When the Nb-Co-Ru-Pt compound Nb5Co4Ru2Pt (space group Imm2) is calculated with LDA (remark: doubtful: it includes the strain energy of another functional's geometry), the energy relative to the composition-weighted average of Nb5Ru6Pt and Nb5Co6Pt in their Immm forms is -7.942 meV atom⁻¹.
We ran PBEsol on a (001) slab of rhodium niobium oxide RhNbO4 (about 13 Å thick (on the ordered crystal's own axes)) and found that its EA is 5.6 eV.
When the magnesium titanium nitride MgTiN2 (space group R-3m) is calculated with HSE06, the E_f is -1.5 eV/atom.
When a neutral Y-on-Ba antisite (site 1 of 2) in Ba2LaYSe4 (space group P2/m) (32-atom cell) is calculated with r²SCAN, the mean outward relaxation of the nearest neighbours around the defect is -0.185 Å and the maximum host-atom displacement is 0.187 Å.
We ran r2SCAN+D3(BJ) on Hf substituting for Cu in CuCNS (space group P63mc) (1 in 8) and found that its net magnetic moment of the simulation cell (spin only) is 3 μB and its largest atomic spin magnetic moment is 0.536 μB.
When the (100) surface of SrRhZn (space group P4/nmm) (9.0 Å film) is calculated with PBEsol (remark: doubtful), the density of states within about 0.2 eV of the Fermi energy is 0.339 states/eV per atom.
We ran r²SCAN on ordered Mg0.5Zn0.5Zr2 (space group P4/mmm) (remark: doubtful: it relaxed to a cell whose proportions differ from the given one's by over 8%) and found that its elastic stiffness coefficient c33 is 95.66 GPa, its elastic stiffness coefficient c44 is 66.32 GPa, its Voigt-Reuss-Hill Poisson ratio ν_VRH is 0.300, its longitudinal sound velocity v_l (polycrystalline) is 4.732 km s⁻¹, its transverse sound velocity v_t of the polycrystalline aggregate is 2.531 km s⁻¹ and its Debye temperature derived from elastic moduli is 301.1 K.
We ran r²SCAN on a Cl dopant on a Se site in Cd4AsSe2I (space group I-42m) (1 in 8) and found that its lattice constant a is 6.324 Å, its c is 12.63 Å, its average of the 4 shortest interatomic distances from the doping site is 2.847 Å and its relative change in mean atomic volume is 1.429 %.
We ran HSE06 on the yttrium lutetium scandium oxide Y2LuScO6 (space group P21/c) and found that its lattice constant a is 8.152 Å, its b-axis lattice constant is 5.476 Å, its c is 5.768 Å, its crystal density is 6.370 g/cm³, its nearest-neighbor distance averaged over all atoms is 2.146 Å and its lattice angle β of the conventional cell is 91.02 °.
When the Ta-Nb-Mo compound TaNb5Mo6 (space group C2/m) is calculated with rev-vdW-DF2, the density of states within about 0.4 eV of the Fermi energy is 0.710 states/eV per atom.
When WTiSi2C4 (space group P3m1) is calculated with HSE12s, the density of states within about 0.2 eV of the Fermi energy is 0.244 states/eV per atom.
When a (111) slab of Mg-Ga compound Mg3Ga (about 12 Å thick, with In for the outermost Ga) is calculated with MVS (remark: doubtful), the density of states within about 0.2 eV of the Fermi energy is 0.296 states/eV per atom.
We ran r²SCAN on ordered Cs0.2Rb0.8Br (space group I4/mmm) and found that its V/N is 43 Å^3/atom.
We ran mBEEF on an In dopant on a Ta site (7-fold site) in tantalum boride Ta3B4 (space group Immm) (16.7% In) and found that its density of states within about 0.4 eV of the Fermi energy is 0.227 states/eV per atom.
We ran PBEsol on the barium strontium tantalum oxide Ba2SrTaO6 (space group C2/m) and found that its E_f is -2.8 eV/atom.
When a (001) slab of Ta-Mo-Co compound Ta6Mo5Co (space group Immm) (13.5 Å film) is calculated with HSE06 (remark: doubtful: it includes the strain energy of another functional's geometry), the γ_surf is 3.2 J/m².
When a (100) slab of Mg-Pt-In compound MgPtIn (space group I4mm) (15.6 Å film) is calculated with PBEsol, the calculated energy gap is 0.0 eV.
When an I dopant on a Te site in Ag2CdGeSe2Te2 (space group Fmm2) (1 in 8) is calculated with r²SCAN, the lattice constant a is 8.546 Å, the b-axis lattice constant is 8.864 Å, the c is 12.52 Å, the average of the 4 shortest interatomic distances from the doping site is 2.974 Å and the relative change in mean atomic volume is 1.192 %.
When a Hg dopant on a Ga site in calcium gallium arsenide CaGa2As2 (space group P63/mmc) (1 in 28) is calculated with r2SCAN+D4, the calculated largest gap near E_F is 0.246 eV and the calculated E_gap (HOMO-LUMO) is 0.000 eV.
We ran HSE06 on Co5Rh2Ni (space group Cm) and found that its density of states within about 0.4 eV of the Fermi energy is 0.431 states/eV per atom, its spin polarization near E_F is -41.51 % and its largest atomic spin magnetic moment is 2.142 μB.
When the zirconium zinc oxide Zr4Zn2O (space group P-1) is calculated with HSE12s, the density of states within about 0.4 eV of the Fermi energy is 0.609 states/eV per atom.
When a neutral Ir vacancy in IrBiO4 (space group P-1) (36-atom cell) is calculated with r²SCAN, the mean outward relaxation of the nearest neighbours around the defect is 0.144 Å and the maximum host-atom displacement is 0.327 Å.
When the Mn-Fe-Pt-Pd compound MnFe3PtPd (space group Pmm2) is calculated with HSE06, the calculated energy gap is 0.0 eV.
We ran MACE-MPA-0+D3(BJ) (machine-learned potential) on Sb6TeO12 (space group R-3) and found that its E_f is -1.5 eV/atom.